Calculated properties

tetragonal (P42/nmc) Hf0.5Zr0.5O2 with Tm on 6.25% of the cation sites and compensating vacancies on 1.56% of the O sites, stress-free, one quasi-random Hf15Zr15Tm2O63 cell by r²SCAN+rVV10 → effective coordination number of thulium 7.7, average bond distance of Tm to its bonded neighbors 2.299 Å, effective coordination number of hafnium 6.6, average bond distance of Hf to its bonded neighbors 2.138 Å, effective coordination number of zirconium 6.9, average bond distance of Zr to its bonded neighbors 2.162 Å